PBE predicts that LaCr2B6 (space group Immm) has a crystallographic density D_x of 5.92 g/cm³, an energy above the convex hull of competing phases of 21 meV/atom, a cohesive energy of 6.08 eV per atom and a density of states at the Fermi level of 0.49 per eV per atom. Experimentally, Tl2Te3 (monoclinic, Cc) has a density of 7.988 g/cm³ (X-ray density, X-ray diffraction). r2SCAN+rVV10 gives Tl2Te3 (space group C2/c) a crystallographic density D_x of 7.88 g/cm³, an energy above the convex hull of competing phases of -3 meV/atom and a cohesive energy of 2.67 eV per atom. r2SCAN gives Ca5Pd6Ge6 (space group No. 229) a crystallographic density D_x of 6.27 g/cm³, an energy above the convex hull of competing phases of -34 meV/atom, a cohesive energy of 4.25 eV per atom and a density of states at the Fermi level of 0.30 per eV per atom. r2SCAN predicts that Ca2MnFeO5 (space group Pmc21) has a crystallographic density D_x of 4.08 g/cm³, an energy above the convex hull of competing phases of 10 meV/atom and a cohesive energy of 5.45 eV per atom. r2SCAN+rVV10 predicts that Cs3Zn4Sb5O18 (space group C2) has a crystallographic density D_x of 4.94 g/cm³ and a cohesive energy of 4.15 eV per atom. r2SCAN gives LiTaN2 (space group No. 166) a crystallographic density D_x of 8.61 g/cm³, an energy above the convex hull of competing phases of 47 meV/atom and a cohesive energy of 6.01 eV per atom. r2SCAN predicts that CuFeF7 (space group No. 2) has a crystallographic density D_x of 3.91 g/cm³, an energy above the convex hull of competing phases of 46 meV/atom and a cohesive energy of 3.54 eV per atom. r2SCAN+rVV10 predicts that TlInSnTe4 (space group I-4) has a crystallographic density D_x of 6.01 g/cm³, an energy above the convex hull of competing phases of 74 meV/atom and a cohesive energy of 2.92 eV per atom. Measurements on KIO4 (I41/a) find a density of 3.618 g/cm³ (tetragonal, 288 K). rev-vdW-DF2 gives potassium periodate (space group No. 88) a crystallographic density D_x of 3.71 g/cm³ and an energy above the convex hull of competing phases of 104 meV/atom. Experiment gives ZrI3 (P63/mcm) a density of 5.18 g/cm³ (hexagonal). r2SCAN+rVV10 gives ZrI3 (space group P63/mcm) a crystallographic density D_x of 5.18 g/cm³, an energy above the convex hull of competing phases of -53 meV/atom, a cohesive energy of 3.69 eV per atom and a density of states at the Fermi level of 0.35 per eV per atom. r2SCAN predicts that MgB2O4 (space group I-4) has a crystallographic density D_x of 3.15 g/cm³. r2SCAN gives HgTiO3 (space group R-3c) a crystallographic density D_x of 8.62 g/cm³, an energy above the convex hull of competing phases of 75 meV/atom and a cohesive energy of 4.80 eV per atom.